DFT results

HSE06+D3(BJ) run on ZrSeTe (P21/m) finished: calculated gap between filled and empty levels = 0.000 eV
LDA run on Ga7AsSb6 (Imm2), Te substituting for Sb (site 3 of 3), 1 in 12 finished: calculated gap between filled and empty levels = 0.000 eV
PBEsol+D3 run on In7GaP4As4 (Pmm2), As-site S (next to 4 In), 1/8 substitution finished: calculated gap between filled and empty levels = 0.000 eV
DD-RSH-CAM run on MgNbOsGa (F-43m), neutral Nb-on-Mg antisite, 32-atom cell finished: calculated gap between filled and empty levels = 0.000 eV
PBEsol run on Sr3As2 (C2/m), As-site Se, 1/14 substitution (remark: doubtful: the moment doesn't fit the electron count, so bands are partly filled on this k-mesh) finished: calculated gap between filled and empty levels = 0.000 eV
r2SCAN+D3(BJ) run on ZnBi2O6 (P-31m) finished: calculated gap between filled and empty levels = 0.148 eV
r2SCAN run on GaAl7N7As (Pm) finished: calculated gap between filled and empty levels = 0.157 eV
TM run on HfZrZn2 (P4/mmm), neutral Zn antisite on the Hf site, simulation box of 32 atoms finished: calculated gap between filled and empty levels = 0.000 eV